CuAlBr4 (space group P-42c) was studied in r2SCAN+rVV10 shifted to the HSE06 gap, where its n∞ equals 1.86, its high-frequency dielectric constant equals 3.46, its optical constant n at 589 nm equals 1.90, its long-wavelength birefringence equals 0.009, its birefringence Δn at 589 nm equals 0.012 and its Vd equals 32.
Ba2 Sr1 Te3 (space group Immm) was studied in r2SCAN+rVV10 shifted to the HSE06 gap, where its n∞ equals 2.33, its high-frequency dielectric constant equals 5.42, its optical constant n at 589 nm equals 2.53, its long-wavelength birefringence equals 0.003, its birefringence Δn at 589 nm equals 0.007 and its energy at which direct absorption first reaches 1 per micrometre equals 2.78 eV.
C16H16N4O (space group P-1) was studied in r2SCAN+rVV10 shifted to the HSE06 gap, where its n∞ equals 1.86, its high-frequency dielectric constant equals 3.45, its optical constant n at 589 nm equals 1.97, its long-wavelength birefringence equals 0.505, its birefringence Δn at 589 nm equals 0.706 and its energy at which direct absorption first reaches 1 per micrometre equals 3.17 eV.
Within r2SCAN shifted to the HSE06 gap, langasite-type Ba3Ga2Ge4O14 is found to have a n∞ of 1.80, a high-frequency dielectric constant of 3.25, an optical constant n at 589 nm of 1.83, a long-wavelength birefringence of 0.014, a birefringence Δn at 589 nm of 0.014 and a Vd of 47.
In the lab, CaP2O6 (tetragonal) shows a refractive index of 1.588. Within r2SCAN shifted to the HSE06 gap, γ-calcium metaphosphate (space group Cc) is found to have a n∞ of 1.58, a high-frequency dielectric constant of 2.50, an optical constant n at 589 nm of 1.59, a long-wavelength birefringence of 0.012, a birefringence Δn at 589 nm of 0.012 and a Vd of 82.
Th4Cm3O14 (space group C2/m) was studied in r2SCAN shifted to the HSE06 gap, where its n∞ equals 2.37, its high-frequency dielectric constant equals 5.61, its optical constant n at 589 nm equals 2.49, its long-wavelength birefringence equals 0.027, its birefringence Δn at 589 nm equals 0.154 and its energy at which direct absorption first reaches 1 per micrometre equals 1.49 eV.
Mn1 O3 Rb3 (space group P21/c) was studied in r2SCAN+U shifted to the HSE06 gap, where its n∞ equals 1.78, its high-frequency dielectric constant equals 3.18, its optical constant n at 589 nm equals 1.84, its long-wavelength birefringence equals 0.129, its birefringence Δn at 589 nm equals 0.163 and its Vd equals 16.
Ge2 La6 Mg1 Se14 (space group P3) was studied in r2SCAN+rVV10 shifted to the HSE06 gap, where its n∞ equals 2.70, its high-frequency dielectric constant equals 7.31, its optical constant n at 589 nm equals 2.95, its long-wavelength birefringence equals 0.013, its birefringence Δn at 589 nm equals 0.024 and its energy at which direct absorption first reaches 1 per micrometre equals 2.68 eV.
K3Tl3MnBr8 (space group R-3m) was studied in r2SCAN+U+rVV10 shifted to the HSE06 gap, where its n∞ equals 1.84, its high-frequency dielectric constant equals 3.40, its optical constant n at 589 nm equals 1.90, its long-wavelength birefringence equals 0.051, its birefringence Δn at 589 nm equals 0.061 and its Vd equals 22.
ordered AgGa0.5Al0.5Te2 (space group I-4) was studied in r2SCAN+rVV10 shifted to the HSE06 gap, where its n∞ equals 2.87, its high-frequency dielectric constant equals 8.25, its optical constant n at 589 nm equals 3.41, its long-wavelength birefringence equals 0.017, its birefringence Δn at 589 nm equals 0.021 and its energy at which direct absorption first reaches 1 per micrometre equals 1.81 eV.
cesium hexafluorozirconate (space group P-3m1) was studied in r2SCAN shifted to the HSE06 gap, where its n∞ equals 1.51, its high-frequency dielectric constant equals 2.28, its optical constant n at 589 nm equals 1.52, its long-wavelength birefringence equals 0.017, its birefringence Δn at 589 nm equals 0.018 and its Vd equals 84.
Bi1 S4 Tl2 Y1 (space group P2/m) was studied in r2SCAN shifted to the HSE06 gap+SOC, where its n∞ equals 3.20, its high-frequency dielectric constant equals 10.3, its optical constant n at 589 nm equals 3.80, its long-wavelength birefringence equals 0.128, its birefringence Δn at 589 nm equals 0.209 and its energy at which direct absorption first reaches 1 per micrometre equals 1.26 eV.
Within r2SCAN+rVV10 shifted to the HSE06 gap, Ag1 Br4 Cu2 Tl1 (space group I222) is found to have a n∞ of 2.11, a high-frequency dielectric constant of 4.46, an optical constant n at 589 nm of 2.20, a long-wavelength birefringence of 0.060, a birefringence Δn at 589 nm of 0.054 and a Vd of 17.
Within r2SCAN+U+rVV10 shifted to the HSE06 gap, Br3 Fe1 Rb1 (space group C2/c) is found to have a n∞ of 1.85, a high-frequency dielectric constant of 3.43, an optical constant n at 589 nm of 1.90, a long-wavelength birefringence of 0.039, a birefringence Δn at 589 nm of 0.048 and a Vd of 26.
Ag4 Be1 F6 (space group Cc) was studied in r2SCAN shifted to the HSE06 gap, where its n∞ equals 1.79, its high-frequency dielectric constant equals 3.20, its optical constant n at 589 nm equals 1.85, its long-wavelength birefringence equals 0.064, its birefringence Δn at 589 nm equals 0.081 and its energy at which direct absorption first reaches 1 per micrometre equals 2.80 eV.
Ag1 Pu1 Se1 Te1 (space group C2/m) was studied in r2SCAN+rVV10 shifted to the HSE06 gap, where its n∞ equals 2.86, its high-frequency dielectric constant equals 8.21, its optical constant n at 589 nm equals 3.32, its long-wavelength birefringence equals 0.111, its birefringence Δn at 589 nm equals 0.338 and its energy at which direct absorption first reaches 1 per micrometre equals 2.02 eV.
Experiment gives KNO3 (Pnma) a refractive index of 1.335 (at 589 nm, lower of two listed indices) and a size of the birefringence of 0.172 (niter, single crystal, at 589 nm). Within r2SCAN shifted to the HSE06 gap, niter (potassium nitrate) is found to have a n∞ of 1.52, a high-frequency dielectric constant of 2.32, an optical constant n at 589 nm of 1.54, a long-wavelength birefringence of 0.253, a birefringence Δn at 589 nm of 0.272 and a Vd of 44.
Within r2SCAN shifted to the HSE06 gap, K2Co3S4 (space group Fmmm) is found to have a n∞ of 2.51, a high-frequency dielectric constant of 6.28, an optical constant n at 589 nm of 2.79, a long-wavelength birefringence of 0.336, a birefringence Δn at 589 nm of 0.528 and an energy at which direct absorption first reaches 1 per micrometre of 2.91 eV.
In the lab, PbZrO3 (Pbam) shows a refractive index of 2.16 (at 589 nm, least principal value) and an electronic permittivity of 4.8. lead zirconate (space group R-3) was studied in r2SCAN+rVV10 shifted to the HSE06 gap, where its n∞ equals 2.17, its high-frequency dielectric constant equals 4.69, its optical constant n at 589 nm equals 2.24, its long-wavelength birefringence equals 0.083, its birefringence Δn at 589 nm equals 0.087 and its Vd equals 22.
FrIF2 (space group R-3m) was studied in r2SCAN shifted to the HSE06 gap, where its n∞ equals 1.59, its high-frequency dielectric constant equals 2.52, its optical constant n at 589 nm equals 1.61, its long-wavelength birefringence equals 0.197, its birefringence Δn at 589 nm equals 0.213 and its Vd equals 38.
Within r2SCAN+rVV10 shifted to the HSE06 gap, Cs2 Hg1 Po1 (space group Fm-3m) is found to have a n∞ of 2.49, a high-frequency dielectric constant of 6.18, an optical constant n at 589 nm of 3.07, an energy at which direct absorption first reaches 1 per micrometre of 2.47 eV, a calculated blueshift of the absorption onset from the bandgap of 0.25 eV and an energy at which direct absorption first reaches 10 per micrometre of 2.47 eV.
K2 Li1 P1 Se4 (space group Fddd) was studied in r2SCAN+rVV10 shifted to the HSE06 gap, where its n∞ equals 2.08, its high-frequency dielectric constant equals 4.32, its optical constant n at 589 nm equals 2.19, its long-wavelength birefringence equals 0.039, its birefringence Δn at 589 nm equals 0.071 and its energy at which direct absorption first reaches 1 per micrometre equals 2.83 eV.
Within r2SCAN shifted to the HSE06 gap, Cu1 Dy3 Ge1 S7 (space group P63) is found to have a n∞ of 2.60, a high-frequency dielectric constant of 6.76, an optical constant n at 589 nm of 2.76, a long-wavelength birefringence of 0.050, a birefringence Δn at 589 nm of 0.070 and a Vd of 13.
Within r2SCAN+U shifted to the HSE06 gap, Mg1 O12 V5 (space group P1) is found to have a n∞ of 2.26, a high-frequency dielectric constant of 5.11, an optical constant n at 589 nm of 2.48, a long-wavelength birefringence of 0.156, a birefringence Δn at 589 nm of 0.405 and an energy at which direct absorption first reaches 1 per micrometre of 1.77 eV.